Computed values

[DFT (r2SCAN)] La2PdCoSi4 in Amm2: density of electronic states g(E) within roughly 0.2 eV on either side of the Fermi level = 0.316 states/eV per atom